Computed values

When Ti3GaC (space group Pm-3m) (+3% biaxial strain in the (001) plane, other dimensions held) is calculated with vdW-DF, the computed band gap is 0.0 eV.